Simulation summary

At the LDA level, rhombohedral YBiTeSe [R3m] shows a near-Fermi-level density of states (DOS, window half-width ≈ 0.2 eV) of 0.518 states/eV per atom and a mean carrier speed at the Fermi energy of 4.737 10⁵ m/s.

According to revPBE, trigonal GaVCSn [P3m1] has a near-Fermi-level density of states (DOS, window half-width ≈ 0.2 eV) of 0.564 states/eV per atom, a mean carrier speed at the Fermi energy of 2.922 10⁵ m/s, a spin polarization near the Fermi level of 24.38 % and a maximum atom-resolved spin moment of 0.415 μ_B.